Calculated properties

HfO6PbTi2 [P4/mmm] by PBE => atomic volume 12 A^3/atom